At the r²SCAN+SOC level, tetragonal Ag₄SnSb [P4/mmm, #123] (biaxial ε∥ = +0.5%, (110) plane) shows a density of states within about 0.2 eV of the Fermi energy of 0.332 states/eV per atom, a strain energy per atom of 0.280 meV atom⁻¹ and a mean in-plane normal stress in the tension-positive convention of 0.444 GPa.
According to WC, trigonal Pt₃AuInSn [P3m1, #156] has a density of states within about 0.2 eV of the Fermi energy of 0.416 states/eV per atom.
According to MS-PBEl, Ni6Cu2C [Fm-3m] has a density of states within about 0.2 eV of the Fermi energy of 0.990 states/eV per atom.
At the vdW-DF3-opt2 level, cubic Nb₃W [Pm3̄n, #223] shows a density of states within about 0.2 eV of the Fermi energy of 1.222 states/eV per atom.
At the rev-vdW-DF2 level, trigonal SbAl₃As₄ [P3m1, #156] shows a density of states within about 0.2 eV of the Fermi energy of 0.249 states/eV per atom.
At the r2SCAN meta-GGA level, cubic Ge₃Pb₅ [P4̄3m, #215] shows a density of states within about 0.2 eV of the Fermi energy of 0.189 states/eV per atom.
At the rSCAN level, orthorhombic Zr₃SiSe [Cmcm, #63] shows a density of states within about 0.2 eV of the Fermi energy of 0.472 states/eV per atom.
According to BLYP, CdPdNiIn [F-43m] has a density of states within about 0.2 eV of the Fermi energy of 0.518 states/eV per atom and an average Fermi velocity of 7.256 10⁵ m/s.